Calculated properties

We ran r²SCAN+U on SrFe<sub>3</sub>(P<sub>2</sub>O<sub>7</sub>)<sub>2</sub> (space group P2<sub>1</sub>/c) and found that its electron density of states mass is 16 m_e, its effective density of conduction states at 300 K is 1.7e+21 per cm³, its distance to the next conduction band of its spin is 0.19 eV, its hole mass is 44 m_e, its hole density of states mass is 18 m_e and its effective density of valence states at 300 K is 1.9e+21 per cm³. When Rb<sub>2</sub>LiNbSe<sub>4</sub> (space group Fddd) is calculated with r²SCAN+rVV10, the electron density of states mass is 2.1 m_e, the effective density of conduction states at 300 K is 7.4e+19 per cm³, the distance to the next conduction band is 0.00 eV, the hole mass is 1.6 m_e, the hole density of states mass is 3.0 m_e and the effective density of valence states at 300 K is 1.3e+20 per cm³. We ran r²SCAN+U on ScCr3O9 (space group Cc) and found that its electron density of states mass is 6.3 m_e, its effective density of conduction states at 300 K is 4e+20 per cm³, its distance to the next conduction band of its spin is 0.07 eV, its hole mass is 14 m_e, its hole density of states mass is 12 m_e and its effective density of valence states at 300 K is 1e+21 per cm³. When Y3AlSe6 (space group Cmc21) is calculated with r²SCAN+rVV10, the electron density of states mass is 1.1 m_e, the effective density of conduction states at 300 K is 2.7e+19 per cm³, the distance to the next conduction band is 0.45 eV, the hole mass is 0.78 m_e, the hole density of states mass is 2.0 m_e and the effective density of valence states at 300 K is 7.2e+19 per cm³. We ran r²SCAN+U on Mg<sub>30</sub>ZnCrO<sub>32</sub> (space group P4/mmm) and found that its electron density of states mass is 11 m_e, its effective density of conduction states at 300 K is 9.1e+20 per cm³, its distance to the next conduction band of its spin is 0.11 eV, its distance to the conduction bottom of the other spin is 0.12 eV, its hole density of states mass is 12 m_e and its effective density of valence states at 300 K is 1.1e+21 per cm³. When NaZn3(H2AsO4)(AsO4)2 (space group C2/c) is calculated with r2SCAN meta-GGA, the electron density of states mass is 0.36 m_e, the effective density of conduction states at 300 K is 5.3e+18 per cm³, the distance to the next conduction band is 1.96 eV, the hole mass is 2.3 m_e, the hole density of states mass is 4.0 m_e and the effective density of valence states at 300 K is 2e+20 per cm³. When SrNdAgS<sub>3</sub> (space group C2/m) is calculated with r2SCAN meta-GGA, the electron density of states mass is 0.50 m_e, the effective density of conduction states at 300 K is 8.9e+18 per cm³, the distance to the next conduction band is 0.64 eV, the hole mass is 0.69 m_e, the hole density of states mass is 1.3 m_e and the effective density of valence states at 300 K is 3.7e+19 per cm³. We ran r²SCAN+rVV10 on RbPtPaTe<sub>3</sub> (space group Cmcm) and found that its electron density of states mass is 19 m_e, its effective density of conduction states at 300 K is 2.1e+21 per cm³, its distance to the next conduction band is 0.00 eV, its hole mass is 1.3 m_e, its hole density of states mass is 3.1 m_e and its effective density of valence states at 300 K is 1.4e+20 per cm³. We ran r²SCAN+U+rVV10 on Rb2MoCl6 (space group R-3m) and found that its electron density of states mass is 4.3 m_e, its effective density of conduction states at 300 K is 2.3e+20 per cm³, its distance to the next conduction band of its spin is 1.14 eV, its hole mass is 4.9 m_e, its hole density of states mass is 5.4 m_e and its effective density of valence states at 300 K is 3.2e+20 per cm³. When Fr<sub>2</sub>RbScF<sub>6</sub> (space group Fm-3m) is calculated with r2SCAN meta-GGA, the electron density of states mass is 0.42 m_e, the effective density of conduction states at 300 K is 6.7e+18 per cm³, the distance to the next conduction band is 0.62 eV, the hole mass is 34 m_e and the distance to the next valence band is 0.00 eV. When TlSrUCl6 (space group P-31c) is calculated with r²SCAN+U, the electron density of states mass is 3.9 m_e, the effective density of conduction states at 300 K is 1.9e+20 per cm³, the distance to the next conduction band of its spin is 0.00 eV, the distance to the conduction bottom of the other spin is 0.19 eV, the hole density of states mass is 33 m_e and the effective density of valence states at 300 K is 4.7e+21 per cm³. When Bi(SeO3)Cl (space group P212121) is calculated with r2SCAN meta-GGA, the electron density of states mass is 3.0 m_e, the effective density of conduction states at 300 K is 1.3e+20 per cm³, the distance to the next conduction band is 0.00 eV, the hole mass is 9.0 m_e, the hole density of states mass is 8.6 m_e and the effective density of valence states at 300 K is 6.3e+20 per cm³. When BaCuAmO<sub>2</sub>(BO<sub>3</sub>) (space group P4bm) is calculated with r2SCAN meta-GGA, the electron density of states mass is 3.4 m_e, the effective density of conduction states at 300 K is 1.5e+20 per cm³, the distance to the next conduction band of its spin is 0.66 eV, the hole mass is 21 m_e, the hole density of states mass is 15 m_e and the effective density of valence states at 300 K is 1.4e+21 per cm³. We ran r2SCAN meta-GGA on BiSiF7 (space group P21) and found that its electron density of states mass is 2.1 m_e, its effective density of conduction states at 300 K is 7.5e+19 per cm³, its distance to the next conduction band is 0.00 eV, its hole mass is 2.5 m_e, its hole density of states mass is 4.1 m_e and its effective density of valence states at 300 K is 2.1e+20 per cm³. When Fe<sub>3</sub>Cr<sub>2</sub>Si<sub>3</sub>O<sub>12</sub> (space group Cc) is calculated with r²SCAN+U, the electron density of states mass is 18 m_e, the effective density of conduction states at 300 K is 1.9e+21 per cm³, the distance to the next conduction band of its spin is 0.00 eV, the distance to the conduction bottom of the other spin is 0.15 eV, the hole density of states mass is 22 m_e and the effective density of valence states at 300 K is 2.6e+21 per cm³. We ran r2SCAN meta-GGA on TaN (space group I4<sub>1</sub>md) and found that its electron density of states mass is 1.7 m_e, its effective density of conduction states at 300 K is 5.7e+19 per cm³, its distance to the next conduction band is 0.72 eV, its hole mass is 0.21 m_e, its hole density of states mass is 0.53 m_e and its effective density of valence states at 300 K is 9.8e+18 per cm³. We ran r²SCAN+U on Co<sub>2</sub>(SeO<sub>3</sub>)F<sub>2</sub> (space group Pnma) and found that its electron density of states mass is 23 m_e, its effective density of conduction states at 300 K is 2.7e+21 per cm³, its distance to the next conduction band of its spin is 0.00 eV, its hole mass is 18 m_e, its hole density of states mass is 22 m_e and its effective density of valence states at 300 K is 2.6e+21 per cm³. We ran r²SCAN+U on Ba<sub>2</sub>NiFe<sub>10</sub>Sn<sub>2</sub>O<sub>22</sub> (space group P-3m1) and found that its electron density of states mass is 4.7 m_e, its effective density of conduction states at 300 K is 2.5e+20 per cm³, its distance to the next conduction band of its spin is 0.00 eV, its distance to the conduction bottom of the other spin is 0.55 eV, its hole mass is 2.8 m_e and its hole density of states mass is 3.6 m_e. We ran r²SCAN+U on Li<sub>4</sub>MnFe<sub>3</sub>(BO<sub>3</sub>)<sub>4</sub> (space group P1) and found that its electron density of states mass is 0.98 m_e, its effective density of conduction states at 300 K is 2.5e+19 per cm³, its distance to the next conduction band of its spin is 0.08 eV, its hole density of states mass is 21 m_e, its effective density of valence states at 300 K is 2.4e+21 per cm³ and its distance to the next valence band of its spin is 0.21 eV. When Rb<sub>2</sub>PaNpO<sub>6</sub> (space group P4/mmm) is calculated with r2SCAN meta-GGA, the electron density of states mass is 12 m_e, the effective density of conduction states at 300 K is 1e+21 per cm³, the distance to the next conduction band of its spin is 0.00 eV, the hole density of states mass is 31 m_e, the effective density of valence states at 300 K is 4.3e+21 per cm³ and the distance to the next valence band of its spin is 0.64 eV. When Hg<sub>3</sub>ZnCl<sub>8</sub> (space group R-3m) is calculated with r²SCAN+rVV10, the electron density of states mass is 0.38 m_e, the effective density of conduction states at 300 K is 6e+18 per cm³, the distance to the next conduction band is 0.44 eV, the hole mass is 2.3 m_e, the hole density of states mass is 6.1 m_e and the effective density of valence states at 300 K is 3.7e+20 per cm³. When SrCo(PO<sub>4</sub>)<sub>2</sub> (space group R-3) is calculated with r²SCAN+U, the electron density of states mass is 11 m_e, the effective density of conduction states at 300 K is 9.5e+20 per cm³, the distance to the next conduction band of its spin is 0.23 eV, the hole mass is 4.4 m_e, the hole density of states mass is 8.2 m_e and the effective density of valence states at 300 K is 5.9e+20 per cm³. We ran r²SCAN+rVV10 on SrPbSiS4 (space group P21/m) and found that its electron density of states mass is 0.79 m_e, its effective density of conduction states at 300 K is 1.8e+19 per cm³, its distance to the next conduction band is 0.16 eV, its hole mass is 1.6 m_e, its hole density of states mass is 4.1 m_e and its effective density of valence states at 300 K is 2.1e+20 per cm³. We ran r²SCAN+U on MgIn<sub>2</sub>VO<sub>6</sub> (space group P1) and found that its electron density of states mass is 1.6 m_e, its effective density of conduction states at 300 K is 4.9e+19 per cm³, its distance to the next conduction band of its spin is 0.32 eV, its distance to the conduction bottom of the other spin is 0.75 eV, its hole mass is 4.8 m_e and its hole density of states mass is 4.8 m_e.